Calculated properties

HISS predicts that La$_2$CoNiO$_6$ in R$\bar{3}$ (sheared by +3.6% between the [11$\bar{2}$0] and [1$\bar{1}$00] axes) (remark: doubtful: the k-points may have missed a band edge, or a crossing of bands) has a theoretical energy band gap of 2.37 eV.

PET-OMAD-S (machine-learned potential) predicts that WIr$_5$ in Cmmm has a shear modulus (VRH average) of 214.8 GPa, a Young's modulus E in the Hill approximation of 533.1 GPa, a Poisson's ratio (Voigt–Reuss–Hill average) of 0.241, a longitudinal sound velocity v$_l$ (polycrystalline) of 5.322 km s⁻¹, a shear sound speed (polycrystalline) of 3.108 km s⁻¹ and an elastic-constant Debye temperature T$_D$ of 423.3 K.

HISS predicts that triclinic Mg$_2$V$_2$O$_7$ (uniaxially strained by +0.8% along [100]) has a theoretical smallest direct gap of 5.022 eV.

HSE06 predicts that Sc$_2$InGaN$_4$ in P4mm has a heat of formation of -0.98 eV per atom.

PBEsol gives Nb3B4 in Immm (-0.8% biaxial strain in the (100) plane) a D(E) averaged from about 0.2 eV below to about 0.2 eV above E$_F$ of 0.286 states/eV per atom, a strain energy per atom of 2.629 meV atom⁻¹ and a mean biaxial stress (tension positive) of -5.263 GPa.

PET-OMAD-S+D3(BJ) (machine-learned potential) predicts that SbTe$_2$ in C2/m has a volume per atom of 29.4 Å³/atom.

LDA gives Si$_2$GeSn in Fmm2 (+1.5% strain along the [001] axis, no transverse cell relaxation) a theoretical energy band gap of 0.00 eV.

SOGGA predicts that PtPd$_2$Cd in Cmmm has a D(E) averaged from about 0.4 eV below to about 0.4 eV above E$_F$ of 0.834 states/eV per atom.